DFT results

Within PBEsol on rescaled r2SCAN geometries, a free-standing [110] nanowire (d = 1.05 nm) of HfN (Fm$\bar{3}$m, no. 225) (wire stoichiometry Hf$_{12}$N$_{12}$, 24 atoms in the 1D unit cell, competing state with no spin polarization) is found to have an E − E$_{ref}$ per 24-atom cell (ref. = spin state with local moments up to 0.28 μB and a summed moment of 0.65 μB) of 0.061 eV.